wurtzite-structure GaN containing 25 at.% zinc and 8.33 at.% molybdenum relative to total cations, zero stress, one Ga32Zn12Mo4N48 SQS supercell, coherent switching path through the planar layered-hexagonal structure / DFT-r2SCAN (remark: not checked against measurements; an electronic state is unsure; a structure has almost no gap, so the k-mesh may be too coarse; a structure wasn't relaxed in its final electronic state) / ΔE_sw (switching barrier) 335.6 meV per formula unit / total energy change on polarization reversal with the dopant configuration frozen 16.0 meV per formula unit
wurtzite-structure GaN with 4.17% of its cation sites occupied by Fe, zero stress, one Ga46Fe2N48 SQS supercell, coherent switching path through the planar layered-hexagonal structure / DFT-PBEsol (remark: not checked against measurements) / ΔE_sw (switching barrier) 446.5 meV per formula unit / total energy change on polarization reversal with the dopant configuration frozen 0.0 meV per formula unit